Simulation summary

| Compound | Symmetry | System | Theory | Remark | Result |
|---|---|---|---|---|---|
| PtTi₃N | Pm3̄m | using the Cr₃PtN cell parameters | GGA-PBEsol | - | lowest optical phonon at the zone centre (negative if imaginary) 192.0 cm⁻¹ |
| Zr2Ag2AlGa | P-6m2 | - | GGA-PBEsol | doubtful: it relaxed to a cell whose proportions differ from the given one's by over 8% | density of states within about 0.4 eV of the Fermi level 0.632 states/eV per atom; highest zone-centre vibration of the computed cell 321.0 cm⁻¹; energy of mixing from ZrAgAl and ZrAgGa in the P-6m2 structure -0.656 meV/atom |
| Sr₂OS | R3̄m | - | DFT-LDA | doubtful: it includes the strain energy of another functional's geometry | energy of formation -2.6 eV/atom |
| GaAl2As2Sb | Pm | - | HSE | - | lowest optical phonon at the zone centre (negative if imaginary) 49.50 cm⁻¹ |